DFT results

| Crystal | Case | Method | Remark | Result |
|---|---|---|---|---|
| amorphous In-Ga-Zn-O (In:Ga:Zn = 3:1:1) | metal atom (of those within 4 Å) whose 1s level changes most at an O vacancy (charge +2) | HSE06 on r2SCAN geometries | such values missed their lab check; a learned potential made the glass; some sites include a lasting rearrangement of the glass | absolute ⁶⁷Zn C_Q (mean of 5 sites where that metal is Zn) 42.2 MHz; smallest absolute ⁶⁷Zn NQCC (C_Q) of 5 sites with Zn in that position 23.0 MHz; maximum magnitude of the ⁶⁷Zn quadrupolar coupling constant C_Q over 5 sites where that atom is Zn 51.5 MHz; 1σ width of the distribution of zinc-67 quadrupolar coupling (C_Q) magnitudes over 5 Zn sites 11.4 MHz |
| amorphous In-Zn oxide (In:Zn = 1:2) | nearest metal to an H on metal at an O vacancy holding one H (charge +1) | LAK on r2SCAN geometries | such values missed their lab check; a learned potential made the glass; some sites include a lasting rearrangement of the glass | absolute ⁶⁷Zn C_Q (mean of 5 sites where that metal is Zn) 22.1 MHz; smallest absolute ⁶⁷Zn NQCC (C_Q) of 5 sites with Zn in that position 17.7 MHz; maximum magnitude of the ⁶⁷Zn quadrupolar coupling constant C_Q over 5 sites where that atom is Zn 27.8 MHz; 1σ width of the distribution of zinc-67 quadrupolar coupling (C_Q) magnitudes over 5 Zn sites 4.6 MHz |
| amorphous In-Ga-Zn-O (In:Ga:Zn = 1:1:2) | metal atom (of those within 4 Å) whose 1s level changes most at interstitial H (charge +1) | HSE06 on r2SCAN geometries | such values missed their lab check; a learned potential made the glass; some sites include a lasting rearrangement of the glass | absolute ⁶⁷Zn C_Q (mean of 12 sites where that metal is Zn) 22.7 MHz; smallest absolute ⁶⁷Zn NQCC (C_Q) of 12 sites with Zn in that position 12.9 MHz; maximum magnitude of the ⁶⁷Zn quadrupolar coupling constant C_Q over 12 sites where that atom is Zn 50.6 MHz; 1σ width of the distribution of zinc-67 quadrupolar coupling (C_Q) magnitudes over 12 Zn sites 10.4 MHz |
| amorphous In-Zn-O with In:Zn = 1:5 | metal with a share of the trapped electrons at interstitial H (charge -1; with two electrons trapped on metals) | r2SCAN meta-GGA | such values missed their lab check; a learned potential made the glass; most sites may ionize in a larger cell; some sites include a lasting rearrangement of the glass; most sites are probably less stable than at charge +1 | absolute ⁶⁷Zn C_Q (mean of 10 sites where that metal is Zn) 18.0 MHz; smallest absolute ⁶⁷Zn NQCC (C_Q) of 10 sites with Zn in that position 7.5 MHz; maximum magnitude of the ⁶⁷Zn quadrupolar coupling constant C_Q over 10 sites where that atom is Zn 32.3 MHz; 1σ width of the distribution of zinc-67 quadrupolar coupling (C_Q) magnitudes over 10 Zn sites 8.3 MHz |